Computed values

La2ZrN2S2 (space group I4/mmm, no. 139) / HSE06 / calculated band gap: 1.6 eV
K2VAsO5 (space group Pm, no. 6), start: HSE06 / GW (G₀W₀@HSE06) / calculated band gap: 3.7 eV
ScWRe (space group Imma, no. 74) / r2SCAN / calculated band gap: 0.0 eV
Bi2MgO6 (space group P-31m, no. 162), spin polarisation off / r2SCANh / calculated band gap: 1.8 eV [lab value: Bi2MgO6 (P42/mnm): optical gap 1.61 eV (diffuse reflectance)]
AgGaCl4 (space group P-1, no. 2) / HSE06 / calculated band gap: 4.5 eV
cubic BaF2 (space group Fm-3m) / an optimally tuned hybrid with spin-orbit coupling / calculated band gap: 11.5 eV [lab value: band gap 10.59 eV]
Ti2H3 (space group Pn-3m, no. 224) / PBE / calculated band gap: 0.0 eV
Cs2ZrF6 (space group P-3m1, no. 164) / HSE06 / calculated band gap: 9.3 eV
SrMgFeH5 (space group I4/mmm, no. 139) / HSE06 / calculated band gap: 1.8 eV
PNH3Cl3 (space group P21/m), no spin / r2SCAN+D4 / calculated band gap: 3.4 eV
PdCl2 (space group C2/c) / HSE06+D3 / calculated band gap: 2.4 eV
RbMnF4 (space group R-3, no. 148) / PBE / calculated band gap: 2.2 eV
EuMnBi2 (space group I4/mmm) / r2SCAN / calculated band gap: 0.0 eV
RbLi4Br5 (space group C2, no. 5) / r2SCAN / calculated band gap: 5.1 eV
K2AgF4 (space group P21/c, no. 14) / r2SCAN / calculated band gap: 1.3 eV
Pb5Ta2O8I4 (space group P1, no. 1) / HSE06 / calculated band gap: 2.3 eV